At the a search for hops corrected in HSE06 (with a learned potential, which alone relaxed some or all structures) level, GdCrO3 (Pnma, orthorhombic) (ion: O, by: vacancy, directions: 1) (remark: here with no correction for the supercell's size) shows an activation energy for oxygen migration by the vacancy mechanism along the most favourable path, calculated with HSE06 of 0.95 eV.
According to HSE06 (on a learned potential's structures, which DFT didn't relax again where its forces were small, with any size correction from that potential's own relaxations, and in HSE06's lattice), ilmenite ZnSnO3 (ion: O, by: vacancy, directions: 1) (remark: here with no correction for the supercell's size) has an activation energy for oxygen migration by the vacancy mechanism along the most favourable path, calculated with HSE06 of 0.99 eV.
At the a search for hops corrected in HSE06 (with a learned potential, which alone relaxed some or all structures) level, NaGdCu6O8 (Pm-3, cubic) (ion: O, by: vacancy, directions: 1) (remark: here with no correction for the supercell's size) shows an activation energy for oxygen migration by the vacancy mechanism along the most favourable path, calculated with HSE06 of 0.68 eV.
According to HSE06 (on a learned potential's structures, which DFT didn't relax again where its forces were small, with any size correction from that potential's own relaxations, and in HSE06's lattice), wolframite-type NiMoO4 (remark: here with no correction for the supercell's size) has an activation energy for oxygen migration by the vacancy mechanism along the most favourable path, calculated with HSE06 of 1.02 eV.
At the HSE06 (on a learned potential's structures, which DFT didn't relax again where its forces were small, with any size correction from that potential's own relaxations, and in HSE06's lattice) level, FeGeAsO6 (P-31c, trigonal) shows an activation energy for oxygen migration by the vacancy mechanism along the most favourable path, calculated with HSE06 of 1.80 eV.
According to a search for hops corrected in HSE06 (with a learned potential, which alone relaxed some or all structures), Ti2SnO6 (P-31m, trigonal) (ion: O, by: vacancy, directions: 1) (remark: here with no correction for the supercell's size) has an activation energy for oxygen migration by the vacancy mechanism along the most favourable path, calculated with HSE06 of 1.32 eV.
According to a search for hops corrected in HSE06 (with a learned potential, which alone relaxed some or all structures), ludwigite-type Ni2AlO2(BO3) (remark: here with no correction for the supercell's size) has an activation energy for oxygen migration by the vacancy mechanism along the most favourable path, calculated with HSE06 of 1.56 eV.
At the HSE06 (on a learned potential's structures, which DFT didn't relax again where its forces were small, with any size correction from that potential's own relaxations, and in HSE06's lattice) level, PbBi2Nb2O9 (Cmc21, orthorhombic) (remark: here with no correction for the supercell's size) shows an activation energy for oxygen migration by the vacancy mechanism along the most favourable path, calculated with HSE06 of 0.57 eV.
At the a search for hops corrected in HSE06 (with a learned potential, which alone relaxed some or all structures) level, Bi2CuFeO6 (R3) shows an activation energy for oxygen migration by the vacancy mechanism along the most favourable path, calculated with HSE06 of 0.68 eV.